Relaxed structures from a DFT study of MoOF4 adsorbed on Mo(110) precovered with 14.3 Zn per nm²

They can include metastable forms and reference structures, such as a clean host or a free molecule. Learned potentials proposed many of the starting structures, and made any amorphous part.

A slab (F4Mo65OZn16, net moment 1 μB), relaxed in rev-vdW-DF2 with the first 32 atoms held:
86
Lattice="10.9074 0 0 -3.6358 10.2836 0 0 0 27.5" pbc="T T F"
Mo 0 0 6
Mo 2.727 0 6
Mo 5.454 0 6
Mo 8.181 0 6
Mo -0.909 2.571 6
Mo 1.818 2.571 6
Mo 4.545 2.571 6
Mo 7.272 2.571 6
Mo -1.818 5.142 6
Mo 0.909 5.142 6
Mo 3.636 5.142 6
Mo 6.363 5.142 6
Mo -2.727 7.713 6
Mo 0 7.713 6
Mo 2.727 7.713 6
Mo 5.454 7.713 6
Mo 0.909 1.285 8.226
Mo 3.636 1.285 8.226
Mo 6.363 1.285 8.226
Mo 9.089 1.285 8.226
Mo 0 3.856 8.226
Mo 2.727 3.856 8.226
Mo 5.454 3.856 8.226
Mo 8.181 3.856 8.226
Mo -0.909 6.427 8.226
Mo 1.818 6.427 8.226
Mo 4.545 6.427 8.226
Mo 7.272 6.427 8.226
Mo -1.818 8.998 8.226
Mo 0.909 8.998 8.226
Mo 3.636 8.998 8.226
Mo 6.363 8.998 8.226
Mo 0.91 5.143 10.448
Mo 2.726 7.711 10.448
Mo 2.718 0.006 10.453
Mo 5.456 0 10.452
Mo 8.181 0.001 10.469
Mo 10.897 0.008 10.474
Mo -0.909 2.571 10.469
Mo 1.815 2.571 10.451
Mo 4.553 2.565 10.454
Mo 7.282 2.563 10.474
Mo -1.817 5.14 10.452
Mo 3.642 5.138 10.452
Mo 6.371 5.136 10.454
Mo -0.006 7.717 10.452
Mo 5.453 7.715 10.452
Mo 8.172 7.719 10.453
Mo 3.636 1.286 12.622
Mo 0.017 3.881 12.639
Mo 2.743 3.865 12.621
Mo 5.461 3.851 12.65
Mo -0.906 6.446 12.621
Mo 1.818 6.427 12.619
Mo 4.542 6.409 12.621
Mo 7.271 6.428 12.622
Mo -1.826 9.004 12.65
Mo 0.893 8.989 12.621
Mo 3.619 8.974 12.639
Mo 0.912 1.293 12.682
Mo 6.36 1.278 12.682
Mo 9.089 1.286 12.737
Mo 8.187 3.862 12.682
Mo 6.356 8.993 12.682
Zn 2.731 0.016 14.825
Zn 1.903 2.609 14.813
Zn 4.535 2.558 14.825
Zn 7.245 2.59 14.848
Zn -0.829 2.691 14.797
Zn 3.658 5.126 14.835
Zn -1.816 5.24 14.813
Zn 0.937 5.186 14.817
Zn 6.371 5.155 14.825
Zn 5.446 7.619 14.813
Zn -0.027 7.732 14.835
Zn 2.694 7.672 14.817
Zn 8.167 7.704 14.825
Zn 1.727 10.249 14.813
Zn 4.459 10.168 14.797
Zn -3.615 10.269 14.848
F -0.769 2.779 17.014
F 4.396 10.082 17.015
F 10.597 0.22 17.072
F 7.573 2.357 17.072
Mo 9.085 1.289 17.716
O 9.085 1.289 19.375

A slab (F4Mo65OZn16, net moment 1 μB), relaxed in rev-vdW-DF2 with the first 32 atoms held:
86
Lattice="10.9074 0 0 -3.6358 10.2836 0 0 0 27.5" pbc="T T F"
Mo 0 0 6
Mo 2.727 0 6
Mo 5.454 0 6
Mo 8.181 0 6
Mo -0.909 2.571 6
Mo 1.818 2.571 6
Mo 4.545 2.571 6
Mo 7.272 2.571 6
Mo -1.818 5.142 6
Mo 0.909 5.142 6
Mo 3.636 5.142 6
Mo 6.363 5.142 6
Mo -2.727 7.713 6
Mo 0 7.713 6
Mo 2.727 7.713 6
Mo 5.454 7.713 6
Mo 0.909 1.285 8.226
Mo 3.636 1.285 8.226
Mo 6.363 1.285 8.226
Mo 9.089 1.285 8.226
Mo 0 3.856 8.226
Mo 2.727 3.856 8.226
Mo 5.454 3.856 8.226
Mo 8.181 3.856 8.226
Mo -0.909 6.427 8.226
Mo 1.818 6.427 8.226
Mo 4.545 6.427 8.226
Mo 7.272 6.427 8.226
Mo -1.818 8.998 8.226
Mo 0.909 8.998 8.226
Mo 3.636 8.998 8.226
Mo 6.363 8.998 8.226
Mo -0.905 2.567 10.45
Mo 0.005 0 10.451
Mo 5.448 0.004 10.474
Mo 8.172 0.004 10.455
Mo 1.828 2.564 10.464
Mo 4.548 2.569 10.467
Mo 7.269 2.573 10.453
Mo -1.818 5.142 10.453
Mo 0.914 5.141 10.45
Mo 3.637 5.138 10.452
Mo 6.363 5.142 10.452
Mo -2.727 7.712 10.452
Mo -0.003 7.716 10.455
Mo 2.72 7.719 10.455
Mo 5.449 7.716 10.454
Mo -0.907 10.281 10.467
Mo 9.096 1.293 12.62
Mo 0.002 3.856 12.632
Mo 8.194 3.868 12.624
Mo -0.915 6.413 12.629
Mo 1.813 6.421 12.623
Mo 4.545 6.437 12.627
Mo 7.268 6.428 12.632
Mo 6.352 8.992 12.623
Mo 0.906 1.277 12.659
Mo 3.637 1.282 12.719
Mo 6.365 1.293 12.687
Mo 2.734 3.863 12.654
Mo 5.46 3.868 12.656
Mo -1.827 8.987 12.656
Mo 0.903 8.995 12.686
Mo 3.634 8.999 12.663
Zn 8.24 0.017 14.812
Zn -0.893 2.56 14.833
Zn 1.766 2.617 14.792
Zn 4.586 2.645 14.839
Zn 7.357 2.609 14.81
Zn -1.799 5.125 14.834
Zn 0.921 5.137 14.834
Zn 3.639 5.188 14.823
Zn 6.381 5.171 14.829
Zn -0.009 7.632 14.815
Zn 2.733 7.65 14.816
Zn 5.442 7.722 14.829
Zn 8.158 7.68 14.826
Zn -0.989 10.232 14.845
Zn 1.897 10.232 14.829
Zn 7.214 10.261 14.816
F 5.51 0.004 16.942
O 2.68 0.126 17.027
F 4.455 2.419 16.968
Mo 3.969 0.768 17.947
F 3.291 1.923 19.262
F 0.87 9.91 19.331

A slab (F4Mo65OZn16, net moment 1 μB), relaxed in rev-vdW-DF2 with the first 32 atoms held:
86
Lattice="10.9074 0 0 -3.6358 10.2836 0 0 0 27.5" pbc="T T F"
Mo 0 0 6
Mo 2.727 0 6
Mo 5.454 0 6
Mo 8.181 0 6
Mo -0.909 2.571 6
Mo 1.818 2.571 6
Mo 4.545 2.571 6
Mo 7.272 2.571 6
Mo -1.818 5.142 6
Mo 0.909 5.142 6
Mo 3.636 5.142 6
Mo 6.363 5.142 6
Mo -2.727 7.713 6
Mo 0 7.713 6
Mo 2.727 7.713 6
Mo 5.454 7.713 6
Mo 0.909 1.285 8.226
Mo 3.636 1.285 8.226
Mo 6.363 1.285 8.226
Mo 9.089 1.285 8.226
Mo 0 3.856 8.226
Mo 2.727 3.856 8.226
Mo 5.454 3.856 8.226
Mo 8.181 3.856 8.226
Mo -0.909 6.427 8.226
Mo 1.818 6.427 8.226
Mo 4.545 6.427 8.226
Mo 7.272 6.427 8.226
Mo -1.818 8.998 8.226
Mo 0.909 8.998 8.226
Mo 3.636 8.998 8.226
Mo 6.363 8.998 8.226
Mo 5.456 -0.001 10.464
Mo 8.177 0.002 10.456
Mo -0.909 2.57 10.458
Mo 1.823 2.568 10.45
Mo 4.547 2.566 10.45
Mo 7.273 2.571 10.454
Mo -1.818 5.142 10.457
Mo 0.906 5.144 10.453
Mo 3.63 5.148 10.454
Mo 6.359 5.145 10.454
Mo -2.723 7.713 10.453
Mo 0.003 7.709 10.466
Mo 2.722 7.716 10.469
Mo 5.447 7.717 10.455
Mo -3.634 10.28 10.452
Mo -0.9 10.277 10.462
Mo 0.908 1.285 12.634
Mo 9.098 1.292 12.644
Mo -0.008 3.84 12.625
Mo 2.723 3.845 12.618
Mo 5.457 3.87 12.621
Mo 8.181 3.863 12.635
Mo 7.266 6.425 12.631
Mo 6.368 9.005 12.624
Mo 3.638 1.289 12.662
Mo 6.375 1.302 12.652
Mo -0.914 6.421 12.665
Mo 1.809 6.418 12.678
Mo 4.546 6.427 12.661
Mo -1.821 8.99 12.652
Mo 0.907 8.992 12.702
Mo 3.64 9.008 12.677
Zn 2.634 0.039 14.796
Zn 8.208 0.028 14.841
Zn 5.428 0.096 14.796
Zn -0.891 2.573 14.839
Zn 1.827 2.574 14.833
Zn 4.548 2.639 14.813
Zn 7.287 2.61 14.829
Zn 0.889 5.061 14.811
Zn 3.636 5.075 14.806
Zn 6.348 5.145 14.832
Zn 9.061 5.123 14.838
Zn 2.826 7.65 14.794
Zn 5.531 7.717 14.813
Zn 8.156 7.705 14.828
Zn 7.254 10.279 14.834
Zn -0.033 7.669 14.862
F 4.862 0.193 17.02
F 2.792 7.273 17.013
F 0.312 8.031 16.968
F 3.629 9.671 17.524
Mo 1.93 8.836 17.811
O 1.702 8.726 19.452

A slab (F4Mo65OZn16, net moment 1 μB), relaxed in rev-vdW-DF2 with the first 32 atoms held:
86
Lattice="10.9074 0 0 -3.6358 10.2836 0 0 0 27.5" pbc="T T F"
Mo 0 0 6
Mo 2.727 0 6
Mo 5.454 0 6
Mo 8.181 0 6
Mo -0.909 2.571 6
Mo 1.818 2.571 6
Mo 4.545 2.571 6
Mo 7.272 2.571 6
Mo -1.818 5.142 6
Mo 0.909 5.142 6
Mo 3.636 5.142 6
Mo 6.363 5.142 6
Mo -2.727 7.713 6
Mo 0 7.713 6
Mo 2.727 7.713 6
Mo 5.454 7.713 6
Mo 0.909 1.285 8.226
Mo 3.636 1.285 8.226
Mo 6.363 1.285 8.226
Mo 9.089 1.285 8.226
Mo 0 3.856 8.226
Mo 2.727 3.856 8.226
Mo 5.454 3.856 8.226
Mo 8.181 3.856 8.226
Mo -0.909 6.427 8.226
Mo 1.818 6.427 8.226
Mo 4.545 6.427 8.226
Mo 7.272 6.427 8.226
Mo -1.818 8.998 8.226
Mo 0.909 8.998 8.226
Mo 3.636 8.998 8.226
Mo 6.363 8.998 8.226
Mo 6.367 5.138 10.45
Mo 2.72 0.006 10.455
Mo 5.449 0.003 10.454
Mo 8.18 -0.001 10.452
Mo 10.905 0.003 10.455
Mo -0.906 2.569 10.467
Mo 1.812 2.574 10.474
Mo 4.536 2.575 10.455
Mo 7.276 2.571 10.451
Mo -1.808 5.135 10.464
Mo 0.913 5.14 10.467
Mo 3.633 5.144 10.453
Mo -2.722 7.711 10.45
Mo 0.001 7.709 10.452
Mo 2.727 7.713 10.453
Mo 5.454 7.713 10.453
Mo 6.353 1.279 12.623
Mo 5.46 3.864 12.619
Mo 4.559 6.439 12.624
Mo 7.274 6.427 12.632
Mo -1.823 8.991 12.623
Mo 0.91 9.007 12.627
Mo 3.632 8.998 12.632
Mo 6.357 8.984 12.629
Mo 0.903 1.283 12.687
Mo 3.633 1.287 12.664
Mo 9.08 1.274 12.656
Mo 8.178 3.848 12.658
Mo 0.002 3.853 12.718
Mo 2.729 3.864 12.687
Mo -0.901 6.434 12.654
Mo 1.825 6.439 12.656
Zn 5.443 0.009 14.83
Zn 1.899 2.519 14.829
Zn 7.216 2.547 14.816
Zn 9.92 2.519 14.843
Zn 4.607 2.587 14.811
Zn 6.38 5.129 14.833
Zn 0.95 5.215 14.839
Zn 3.721 5.18 14.81
Zn 9.039 5.186 14.791
Zn -2.713 7.706 14.834
Zn 2.747 7.742 14.83
Zn 5.474 7.695 14.834
Zn 0.006 7.758 14.823
Zn -0.903 10.22 14.816
Zn 4.523 10.249 14.826
Zn 7.264 10.202 14.814
F 1.878 2.574 16.94
O 9.959 2.675 17.029
F 0.814 4.985 16.971
Mo 0.334 3.332 17.947
F 0.89 2.207 19.336
F -0.364 4.481 19.257

A slab (F4Mo65OZn16, net moment 1 μB), relaxed in rev-vdW-DF2 with the first 32 atoms held:
86
Lattice="10.9074 0 0 -3.6358 10.2836 0 0 0 27.5" pbc="T T F"
Mo 0 0 6
Mo 2.727 0 6
Mo 5.454 0 6
Mo 8.181 0 6
Mo -0.909 2.571 6
Mo 1.818 2.571 6
Mo 4.545 2.571 6
Mo 7.272 2.571 6
Mo -1.818 5.142 6
Mo 0.909 5.142 6
Mo 3.636 5.142 6
Mo 6.363 5.142 6
Mo -2.727 7.713 6
Mo 0 7.713 6
Mo 2.727 7.713 6
Mo 5.454 7.713 6
Mo 0.909 1.285 8.226
Mo 3.636 1.285 8.226
Mo 6.363 1.285 8.226
Mo 9.089 1.285 8.226
Mo 0 3.856 8.226
Mo 2.727 3.856 8.226
Mo 5.454 3.856 8.226
Mo 8.181 3.856 8.226
Mo -0.909 6.427 8.226
Mo 1.818 6.427 8.226
Mo 4.545 6.427 8.226
Mo 7.272 6.427 8.226
Mo -1.818 8.998 8.226
Mo 0.909 8.998 8.226
Mo 3.636 8.998 8.226
Mo 6.363 8.998 8.226
Mo 2.727 0 10.454
Mo 5.453 0 10.454
Mo 8.179 0.004 10.451
Mo 10.903 0.001 10.45
Mo 1.815 2.575 10.45
Mo 4.549 2.569 10.454
Mo 7.268 2.572 10.466
Mo 9.99 2.577 10.463
Mo 0.904 5.142 10.451
Mo 3.644 5.138 10.455
Mo 6.367 5.138 10.473
Mo 9.087 5.145 10.466
Mo -2.724 7.71 10.454
Mo 0 7.713 10.454
Mo 2.731 7.71 10.455
Mo 5.46 7.707 10.455
Mo 0.91 1.285 12.632
Mo 3.625 1.275 12.63
Mo 2.72 3.848 12.617
Mo 1.826 6.432 12.627
Mo -1.812 9.011 12.63
Mo 0.912 8.996 12.636
Mo 3.634 8.989 12.627
Mo 6.368 9.007 12.617
Mo 6.355 1.274 12.655
Mo 9.084 1.281 12.658
Mo 0.002 3.863 12.658
Mo 5.453 3.852 12.688
Mo 8.178 3.858 12.707
Mo -0.901 6.437 12.656
Mo 4.545 6.427 12.665
Mo 7.276 6.429 12.688
Zn 2.708 0.013 14.836
Zn -0.839 2.521 14.793
Zn 4.478 2.536 14.817
Zn 7.252 2.5 14.833
Zn 1.816 2.583 14.832
Zn 3.56 5.121 14.809
Zn -1.759 5.183 14.836
Zn 0.948 5.161 14.821
Zn 6.258 5.216 14.835
Zn 0.02 7.74 14.831
Zn 2.737 7.705 14.829
Zn -2.717 7.787 14.817
Zn 5.448 7.791 14.809
Zn 4.54 10.239 14.821
Zn 1.799 10.256 14.83
Zn 7.26 10.28 14.832
F 7.487 2.705 16.95
F 9.022 4.887 16.948
O 6.199 5.257 17.029
Mo 7.368 4.417 17.949
F 6.553 3.395 19.293
F 8.079 5.488 19.313
